First-principles data

tetragonal SnO₂ (P42/mnm) with 4.17% of the Sn atoms replaced by W (1.1×10²¹ cm⁻³), non-SOC calculation, ordered array of neutral impurities, host at its undoped r2SCAN lattice constants by r²SCAN (remark: not checked against measurements; dopant states pin the Fermi level, so the carrier count is an estimate) -> mean energy of the minority-spin W d level in the conduction band (above the valence band edge) 3.83 eV, bottom of the minority-spin W d level in the conduction band (above the valence band edge) 3.48 eV, top of the minority-spin W d level in the conduction band (above the valence band edge) 4.05 eV, occupied fraction of the W d-derived minority-spin level inside the conduction band 0.0 %, share on W of the minority-spin W d level in the conduction band 65 %
R3m-phase InGaZnO₄ doped on the Ga site at W/(W + Ga) = 11.1 at.% (1.4×10²¹ W atoms/cm³), Ga/Zn layer-ordered crystal, periodic neutral dopants on C_s sites, pristine r2SCAN cell, no SOC by r²SCAN (remark: not checked against measurements; another form is close in energy, and other methods may prefer it) -> mean energy of the minority-spin W d level in the conduction band (above the valence band edge) 4.50 eV, bottom of the minority-spin W d level in the conduction band (above the valence band edge) 4.22 eV, top of the minority-spin W d level in the conduction band (above the valence band edge) 4.80 eV, occupied fraction of the W d-derived minority-spin level inside the conduction band 0.0 %, share on W of the minority-spin W d level in the conduction band 63 %
tungsten-doped SnO₂ (P42/mnm) with [W_Sn] = 8.6×10²⁰ cm⁻³ (3.12% of that sublattice), non-SOC calculation, ordered array of neutral impurities, host at its undoped r2SCAN lattice constants by LAK on r²SCAN geometries (remark: not checked against measurements) -> mean energy of the minority-spin W d level in the conduction band (above the valence band edge) 3.96 eV, bottom of the minority-spin W d level in the conduction band (above the valence band edge) 3.77 eV, top of the minority-spin W d level in the conduction band (above the valence band edge) 4.23 eV, occupied fraction of the W d-derived minority-spin level inside the conduction band 0.0 %, share on W of the minority-spin W d level in the conduction band 63 %
W-doped In₂O₃ (Ia-3, 6.25% of In sites substituted, 1.9×10²¹ cm⁻³), periodically repeated neutral dopants, site with 6 O neighbors and point symmetry 2, r2SCAN lattice constants of the pristine host, no SOC by r²SCAN (remark: not checked against measurements; another form is close in energy, and other methods may prefer it) -> mean energy of the minority-spin W d level in the conduction band (above the valence band edge) 4.97 eV, bottom of the minority-spin W d level in the conduction band (above the valence band edge) 4.33 eV, top of the minority-spin W d level in the conduction band (above the valence band edge) 5.69 eV, occupied fraction of the W d-derived minority-spin level inside the conduction band 0.0 %, share on W of the minority-spin W d level in the conduction band 52 %